| crystal | case | functional | remark | computed mean energy of the Pb s level in the gap (above the valence band edge) [eV] | computed bottom of the Pb s level in the gap (above the valence band edge) [eV] | computed top of the Pb s level in the gap (above the valence band edge) [eV] | filling of the Pb s level in the gap [%] | share on Pb of the Pb s level in the gap [%] |
|---|---|---|---|---|---|---|---|---|
| InGaZnO4 (R3m) with Pb on 25% of the Zn sites (3.1×10²¹ cm⁻³) | crystal with Ga and Zn in separate layers, periodic array of neutral dopants, at the undoped r2SCAN lattice, site symmetry m, no spin-orbit coupling | r2SCAN meta-GGA | not checked against measurements; the host is distorted throughout the cell | 1.64 | 1.29 | 1.80 | 100 | 29 |